YInGa2Al2N6 (C2)
functional: SevenNet-l3i5+D3(BJ) (machine-learned potential)
mean atomic volume: 12.8 A^3/atom